| compound | space group | case | theory | remark | result |
|---|---|---|---|---|---|
| TiSi | Pnma | free-standing 0.48 nm diameter [001] nanowire, 6 atoms per repeat, as Ti3Si3, 300 K, current along the wire | r2SCAN meta-GGA | not checked against measurements; partly reconstructed from the ideal cut; magnetic here, unlike the bulk, perhaps spuriously; functionals differ widely on its moments | Sharvin conductance 1.00 G₀; conductance per unit cross-section in the ballistic limit 0.439 ×10¹⁵ S/m²; specific ballistic conductance (G/A) divided by its bulk value 1.89; σ/σ_bulk (same constant τ) 2.41; majority-spin ballistic conductance fraction G_maj/(G_maj + G_min) 50 % |
| TaAs | No. 109 | free-standing [100] NW (diameter 1.01 nm), wire stoichiometry Ta8As8, 16 atoms in the 1D unit cell, temperature 300 K, axial current flow | PBEsol + non-self-consistent spin-orbit coupling on rescaled r2SCAN geometries | not checked against measurements; partly reconstructed from the ideal cut | Sharvin conductance 2.96 G₀; conductance per unit cross-section in the ballistic limit 0.287 ×10¹⁵ S/m²; specific ballistic conductance (G/A) divided by its bulk value 8.71; σ/σ_bulk (same constant τ) 4.65 |
| WSi2 | No. 139 | free-standing [001] NW (diameter 0.77 nm), wire stoichiometry W9Si18, 27 atoms in the 1D unit cell, temperature 300 K, axial current flow | PBEsol + non-self-consistent spin-orbit coupling on rescaled r2SCAN geometries | not checked against measurements; the k-mesh may miscount a channel; run without spin, though it may be magnetic | Sharvin conductance 5.98 G₀; conductance per unit cross-section in the ballistic limit 0.999 ×10¹⁵ S/m²; specific ballistic conductance (G/A) divided by its bulk value 6.77; σ/σ_bulk (same constant τ) 3.82 |
| Os | No. 194 | free-standing [2-1-10] NW (diameter 0.81 nm), 10 atoms per unit cell, T = 300 K, transport along the wire axis | PBEsol on rescaled r2SCAN geometries | not checked against measurements; functionals differ widely on its moments; its moments gain little, and may vanish with more k-points | conductance in the ballistic limit (Fermi energy shifted by -0.2 eV) 8.78 G₀; conductance in the ballistic limit (Fermi energy shifted by -0.1 eV) 9.15 G₀; conductance in the ballistic limit (Fermi energy shifted by +0.1 eV) 11.0 G₀; conductance in the ballistic limit (Fermi energy shifted by +0.2 eV) 11.5 G₀ |
| CoSi2 | No. 225 | free-standing [100] NW (diameter 1.64 nm), wire stoichiometry Co30Si60, 90 atoms in the 1D unit cell, temperature 300 K, axial current flow | PBEsol on rescaled r2SCAN geometries | not checked against measurements; partly reconstructed from the ideal cut; the k-mesh may miscount a channel | conductance in the ballistic limit (Fermi energy shifted by -0.2 eV) 12.1 G₀; conductance in the ballistic limit (Fermi energy shifted by -0.1 eV) 9.99 G₀; conductance in the ballistic limit (Fermi energy shifted by +0.1 eV) 9.04 G₀; conductance in the ballistic limit (Fermi energy shifted by +0.2 eV) 7.61 G₀ |
| Pd2Si | P-62m | free-standing 0.47 nm diameter [2-1-10] nanowire, 8 atoms per repeat, as Pd5Si3, 300 K, current along the wire | r2SCAN meta-GGA | not checked against measurements; partly reconstructed from the ideal cut; magnetic here, unlike the bulk, perhaps spuriously; functionals differ widely on its moments; very sensitive to the Fermi level | Sharvin conductance 1.16 G₀; conductance per unit cross-section in the ballistic limit 0.515 ×10¹⁵ S/m²; specific ballistic conductance (G/A) divided by its bulk value 1.44; σ/σ_bulk (same constant τ) 1.28; majority-spin ballistic conductance fraction G_maj/(G_maj + G_min) 46 % |
| Pt | No. 225 | free-standing [110] NW (diameter 0.74 nm), 8 atoms per unit cell, T = 300 K, transport along the wire axis | DFT (PBEsol) | not checked against measurements; functionals differ widely on its moments; another spin state competes | conductance in the ballistic limit (Fermi energy shifted by -0.2 eV) 9.68 G₀; conductance in the ballistic limit (Fermi energy shifted by -0.1 eV) 9.44 G₀; conductance in the ballistic limit (Fermi energy shifted by +0.1 eV) 7.19 G₀; conductance in the ballistic limit (Fermi energy shifted by +0.2 eV) 7.51 G₀ |
| Ag | No. 225 | free-standing [111] NW (diameter 0.56 nm), 10 atoms per unit cell, T = 300 K, transport along the wire axis | PBEsol on rescaled r2SCAN geometries | not checked against measurements; partly reconstructed from the ideal cut | conductance in the ballistic limit (Fermi energy shifted by -0.2 eV) 3.00 G₀; conductance in the ballistic limit (Fermi energy shifted by -0.1 eV) 3.00 G₀; conductance in the ballistic limit (Fermi energy shifted by +0.1 eV) 3.00 G₀; conductance in the ballistic limit (Fermi energy shifted by +0.2 eV) 2.90 G₀ |
| Ru | No. 194 | free-standing [10-10] NW (diameter 1.15 nm), 36 atoms per unit cell, T = 300 K, transport along the wire axis | RPBE on rescaled r2SCAN geometries | not checked against measurements; functionals differ widely on its moments | Sharvin conductance 7.05 G₀; conductance per unit cross-section in the ballistic limit 0.515 ×10¹⁵ S/m²; specific ballistic conductance (G/A) divided by its bulk value 0.373; σ/σ_bulk (same constant τ) 0.107; majority-spin ballistic conductance fraction G_maj/(G_maj + G_min) 45 % |
| TiN | No. 225 | free-standing [110] NW (diameter 0.49 nm), wire stoichiometry Ti3N3, 6 atoms in the 1D unit cell, temperature 300 K, axial current flow | PBEsol on rescaled r2SCAN geometries | not checked against measurements; very sensitive to the Fermi level | conductance in the ballistic limit (Fermi energy shifted by -0.2 eV) 1.51 G₀; conductance in the ballistic limit (Fermi energy shifted by -0.1 eV) 1.19 G₀; conductance in the ballistic limit (Fermi energy shifted by +0.1 eV) 2.21 G₀; conductance in the ballistic limit (Fermi energy shifted by +0.2 eV) 2.93 G₀ |
| AlIr | No. 221 | free-standing [110] NW (diameter 0.8 nm), wire stoichiometry Al8Ir8, 16 atoms in the 1D unit cell, temperature 300 K, axial current flow | RPBE on rescaled r2SCAN geometries | not checked against measurements | conductance in the ballistic limit (Fermi energy shifted by -0.2 eV) 4.02 G₀; conductance in the ballistic limit (Fermi energy shifted by -0.1 eV) 4.01 G₀; conductance in the ballistic limit (Fermi energy shifted by +0.1 eV) 5.05 G₀; conductance in the ballistic limit (Fermi energy shifted by +0.2 eV) 6.38 G₀ |
| Au | No. 225 | free-standing [110] NW (diameter 0.55 nm), 4 atoms per unit cell, T = 300 K, transport along the wire axis | RPBE on rescaled r2SCAN geometries | not checked against measurements | conductance in the ballistic limit (Fermi energy shifted by -0.2 eV) 2.96 G₀; conductance in the ballistic limit (Fermi energy shifted by -0.1 eV) 3.00 G₀; conductance in the ballistic limit (Fermi energy shifted by +0.1 eV) 3.00 G₀; conductance in the ballistic limit (Fermi energy shifted by +0.2 eV) 3.00 G₀ |
| Mo3Si | No. 223 | free-standing [111] NW (diameter 0.42 nm), wire stoichiometry Mo6Si2, 8 atoms in the 1D unit cell, temperature 300 K, axial current flow | PBEsol + non-self-consistent spin-orbit coupling on rescaled r2SCAN geometries | not checked against measurements; partly reconstructed from the ideal cut; gapped, so only thermal carriers conduct and the value is very unsure | Sharvin conductance 0.0002 G₀; conductance per unit cross-section in the ballistic limit 0.0001 ×10¹⁵ S/m²; specific ballistic conductance (G/A) divided by its bulk value 0.0001; σ/σ_bulk (same constant τ) 0.000 |
| MoP | No. 187 | free-standing [10-10] NW (diameter 0.81 nm), wire stoichiometry Mo10P10, 20 atoms in the 1D unit cell, temperature 300 K, axial current flow | PBEsol + non-self-consistent spin-orbit coupling on rescaled r2SCAN geometries | not checked against measurements; partly reconstructed from the ideal cut; gapped, so only thermal carriers conduct and the value is very unsure | Sharvin conductance 0.534 G₀; conductance per unit cross-section in the ballistic limit 0.0816 ×10¹⁵ S/m²; specific ballistic conductance (G/A) divided by its bulk value 0.132; σ/σ_bulk (same constant τ) 0.0221 |
| Al | No. 225 | free-standing [110] NW (diameter 1.47 nm), 30 atoms per unit cell, T = 300 K, transport along the wire axis | RPBE on rescaled r2SCAN geometries | not checked against measurements | conductance in the ballistic limit (Fermi energy shifted by -0.2 eV) 34.0 G₀; conductance in the ballistic limit (Fermi energy shifted by -0.1 eV) 26.7 G₀; conductance in the ballistic limit (Fermi energy shifted by +0.1 eV) 23.6 G₀; conductance in the ballistic limit (Fermi energy shifted by +0.2 eV) 26.8 G₀ |
| Mo | No. 229 | free-standing [110] NW (diameter 1.71 nm), 65 atoms per unit cell, T = 300 K, transport along the wire axis | RPBE on rescaled r2SCAN geometries | not checked against measurements; the k-mesh may miscount a channel | Sharvin conductance 14.0 G₀; conductance per unit cross-section in the ballistic limit 0.467 ×10¹⁵ S/m²; specific ballistic conductance (G/A) divided by its bulk value 0.400; σ/σ_bulk (same constant τ) 0.128 |
| ZrN | No. 225 | free-standing [110] NW (diameter 0.81 nm), wire stoichiometry Zr7N7, 14 atoms in the 1D unit cell, temperature 300 K, axial current flow | r2SCAN meta-GGA | not checked against measurements; magnetic here, unlike the bulk, perhaps spuriously; a lower magnetic state may have been missed | Sharvin conductance 1.92 G₀; conductance per unit cross-section in the ballistic limit 0.287 ×10¹⁵ S/m²; specific ballistic conductance (G/A) divided by its bulk value 0.254; σ/σ_bulk (same constant τ) 0.103; majority-spin ballistic conductance fraction G_maj/(G_maj + G_min) 49 % |
| NbP | No. 109 | free-standing [110] NW (diameter 0.78 nm), wire stoichiometry Nb7P7, 14 atoms in the 1D unit cell, temperature 300 K, axial current flow | r2SCAN meta-GGA | not checked against measurements; magnetic here, unlike the bulk, perhaps spuriously | conductance in the ballistic limit (Fermi energy shifted by -0.2 eV) 3.80 G₀; conductance in the ballistic limit (Fermi energy shifted by -0.1 eV) 3.10 G₀; conductance in the ballistic limit (Fermi energy shifted by +0.1 eV) 3.31 G₀; conductance in the ballistic limit (Fermi energy shifted by +0.2 eV) 3.14 G₀ |
| Al2Cu | No. 140 | free-standing [001] NW (diameter 1.72 nm), wire stoichiometry Al52Cu26, 78 atoms in the 1D unit cell, temperature 300 K, axial current flow | r2SCAN meta-GGA | not checked against measurements; the k-mesh may miscount a channel | conductance in the ballistic limit (Fermi energy shifted by -0.2 eV) 14.4 G₀; conductance in the ballistic limit (Fermi energy shifted by -0.1 eV) 13.4 G₀; conductance in the ballistic limit (Fermi energy shifted by +0.1 eV) 12.7 G₀; conductance in the ballistic limit (Fermi energy shifted by +0.2 eV) 10.7 G₀ |
| RhSi | No. 198 | free-standing [100] NW (diameter 0.59 nm), wire stoichiometry Rh5Si5, 10 atoms in the 1D unit cell, temperature 300 K, axial current flow | RPBE on rescaled r2SCAN geometries | not checked against measurements; partly reconstructed from the ideal cut | conductance in the ballistic limit (Fermi energy shifted by -0.2 eV) 1.47 G₀; conductance in the ballistic limit (Fermi energy shifted by -0.1 eV) 1.02 G₀; conductance in the ballistic limit (Fermi energy shifted by +0.1 eV) 1.00 G₀; conductance in the ballistic limit (Fermi energy shifted by +0.2 eV) 1.01 G₀ |
| AlMo3 | No. 223 | free-standing [100] NW (diameter 0.79 nm), wire stoichiometry Al4Mo12, 16 atoms in the 1D unit cell, temperature 300 K, axial current flow | RPBE on rescaled r2SCAN geometries | not checked against measurements | Sharvin conductance 6.39 G₀; conductance per unit cross-section in the ballistic limit 0.994 ×10¹⁵ S/m²; specific ballistic conductance (G/A) divided by its bulk value 1.76; σ/σ_bulk (same constant τ) 1.39; majority-spin ballistic conductance fraction G_maj/(G_maj + G_min) 58 % |
| CoSi | No. 198 | free-standing [100] NW (diameter 1.21 nm), wire stoichiometry Co24Si24, 48 atoms in the 1D unit cell, temperature 300 K, axial current flow | r2SCAN meta-GGA | not checked against measurements; magnetic here, unlike the bulk, perhaps spuriously; functionals differ widely on its moments; the k-mesh may miscount a channel | conductance in the ballistic limit (Fermi energy shifted by -0.2 eV) 2.74 G₀; conductance in the ballistic limit (Fermi energy shifted by -0.1 eV) 1.71 G₀; conductance in the ballistic limit (Fermi energy shifted by +0.1 eV) 1.99 G₀; conductance in the ballistic limit (Fermi energy shifted by +0.2 eV) 2.48 G₀ |
| NiSi | No. 62 | free-standing [010] NW (diameter 1.28 nm), wire stoichiometry Ni18Si18, 36 atoms in the 1D unit cell, temperature 300 K, axial current flow | r2SCAN meta-GGA | not checked against measurements | Sharvin conductance 7.81 G₀; conductance per unit cross-section in the ballistic limit 0.472 ×10¹⁵ S/m²; specific ballistic conductance (G/A) divided by its bulk value 0.833; σ/σ_bulk (same constant τ) 0.523 |
| NbAs | No. 109 | free-standing [100] NW (diameter 1.25 nm), wire stoichiometry Nb12As12, 24 atoms in the 1D unit cell, temperature 300 K, axial current flow | r2SCAN meta-GGA | not checked against measurements; partly reconstructed from the ideal cut; magnetic here, unlike the bulk, perhaps spuriously; functionals differ widely on its moments; its moments gain little, and may vanish with more k-points | conductance in the ballistic limit (Fermi energy shifted by -0.2 eV) 4.17 G₀; conductance in the ballistic limit (Fermi energy shifted by -0.1 eV) 3.79 G₀; conductance in the ballistic limit (Fermi energy shifted by +0.1 eV) 3.17 G₀; conductance in the ballistic limit (Fermi energy shifted by +0.2 eV) 2.65 G₀ |
| Rh | No. 225 | free-standing [100] NW (diameter 0.98 nm), 21 atoms per unit cell, T = 300 K, transport along the wire axis | PBEsol on rescaled r2SCAN geometries | not checked against measurements; functionals differ widely on its moments | Sharvin conductance 10.6 G₀; conductance per unit cross-section in the ballistic limit 1.09 ×10¹⁵ S/m²; specific ballistic conductance (G/A) divided by its bulk value 0.456; σ/σ_bulk (same constant τ) 0.169 |
| Ta | Im-3m | free-standing 0.63 nm diameter [110] nanowire, 8 atoms per repeat, 300 K, current along the wire | RPBE on rescaled r2SCAN geometries | not checked against measurements; functionals differ widely on its moments; its moments gain little, and may vanish with more k-points | conductance in the ballistic limit (Fermi energy shifted by -0.2 eV) 5.97 G₀; conductance in the ballistic limit (Fermi energy shifted by -0.1 eV) 5.36 G₀; conductance in the ballistic limit (Fermi energy shifted by +0.1 eV) 5.45 G₀; conductance in the ballistic limit (Fermi energy shifted by +0.2 eV) 5.65 G₀ |
| ScAl3 | No. 221 | free-standing [110] NW (diameter 1.16 nm), wire stoichiometry Al27Sc9, 36 atoms in the 1D unit cell, temperature 300 K, axial current flow | PBEsol on rescaled r2SCAN geometries | not checked against measurements | Sharvin conductance 5.57 G₀; conductance per unit cross-section in the ballistic limit 0.409 ×10¹⁵ S/m²; specific ballistic conductance (G/A) divided by its bulk value 0.709; σ/σ_bulk (same constant τ) 0.186 |
| W | No. 229 | free-standing [100] NW (diameter 1.7 nm), 45 atoms per unit cell, T = 300 K, transport along the wire axis | RPBE on rescaled r2SCAN geometries | not checked against measurements; the k-mesh may miscount a channel | conductance in the ballistic limit (Fermi energy shifted by -0.2 eV) 20.6 G₀; conductance in the ballistic limit (Fermi energy shifted by -0.1 eV) 22.6 G₀; conductance in the ballistic limit (Fermi energy shifted by +0.1 eV) 25.9 G₀; conductance in the ballistic limit (Fermi energy shifted by +0.2 eV) 25.6 G₀ |
| AlPt | No. 198 | free-standing [100] NW (diameter 1.2 nm), wire stoichiometry Al19Pt19, 38 atoms in the 1D unit cell, temperature 300 K, axial current flow | PBEsol on rescaled r2SCAN geometries | not checked against measurements | Sharvin conductance 3.48 G₀; conductance per unit cross-section in the ballistic limit 0.239 ×10¹⁵ S/m²; specific ballistic conductance (G/A) divided by its bulk value 1.15; σ/σ_bulk (same constant τ) 0.446 |
| Cu | Fm-3m | free-standing 0.75 nm diameter [100] nanowire, 14 atoms per repeat, 300 K, current along the wire | RPBE on rescaled r2SCAN geometries | not checked against measurements | conductance in the ballistic limit (Fermi energy shifted by -0.2 eV) 4.17 G₀; conductance in the ballistic limit (Fermi energy shifted by -0.1 eV) 5.49 G₀; conductance in the ballistic limit (Fermi energy shifted by +0.1 eV) 7.90 G₀; conductance in the ballistic limit (Fermi energy shifted by +0.2 eV) 7.47 G₀ |
| TaP | I41md | free-standing 0.41 nm diameter [110] nanowire, 4 atoms per repeat, as Ta2P2, 300 K, current along the wire | r2SCAN meta-GGA | not checked against measurements; magnetic here, unlike the bulk, perhaps spuriously | Sharvin conductance 2.00 G₀; conductance per unit cross-section in the ballistic limit 1.16 ×10¹⁵ S/m²; specific ballistic conductance (G/A) divided by its bulk value 21.4; σ/σ_bulk (same constant τ) 31.3; percentage of ballistic conductance from the spin channel that dominates transport 50 % |
| AlRh | No. 221 | free-standing [110] NW (diameter 1.52 nm), wire stoichiometry Al29Rh29, 58 atoms in the 1D unit cell, temperature 300 K, axial current flow | RPBE on rescaled r2SCAN geometries | not checked against measurements; its moments gain little, and may vanish with more k-points; the k-mesh may miscount a channel | conductance in the ballistic limit (Fermi energy shifted by -0.2 eV) 7.23 G₀; conductance in the ballistic limit (Fermi energy shifted by -0.1 eV) 8.71 G₀; conductance in the ballistic limit (Fermi energy shifted by +0.1 eV) 8.79 G₀; conductance in the ballistic limit (Fermi energy shifted by +0.2 eV) 8.80 G₀ |